First-principles data

Task: estimate the r²SCAN+SOC result for V5Ir (100) [#65] (8.5 Å film).
Answer: near-Fermi-level density of states (DOS, window half-width ≈ 0.2 eV) 0.910 states/eV per atom

Task: estimate the HSE06 result for L12 VIr3 (311) (4.6 Å film).
Answer: near-Fermi-level density of states (DOS, window half-width ≈ 0.2 eV) 0.680 states/eV per atom

Q: What does HSEsol+SOC give for a (001) slab of Au2Cu3 (about 15 Å thick, with Ag for the outermost Au)?
A: The near-Fermi-level density of states (DOS, window half-width ≈ 0.2 eV) is 0.215 states/eV per atom.

Task: estimate the r²SCAN result for Ru2IrCuAl2 (110) [#123] (8.4 Å film).
Answer: near-Fermi-level density of states (DOS, window half-width ≈ 0.2 eV) 0.892 states/eV per atom

Q: What does r²SCAN+SOC give for LaRh2Si2N [#139]?
A: The near-Fermi-level density of states (DOS, window half-width ≈ 0.2 eV) is 0.340 states/eV per atom.

Q: What does r²SCAN give for SrCa2Zn2Si2 [#166]?
A: The near-Fermi-level density of states (DOS, window half-width ≈ 0.2 eV) is 0.340 states/eV per atom.

Task: estimate the HSE12s result for RhPt2B (100) [#59] (4.2 Å film).
Answer: near-Fermi-level density of states (DOS, window half-width ≈ 0.2 eV) 0.542 states/eV per atom

Task: estimate the r²SCAN+SOC result for V5WRu4 [#123].
Answer: near-Fermi-level density of states (DOS, window half-width ≈ 0.2 eV) 1.141 states/eV per atom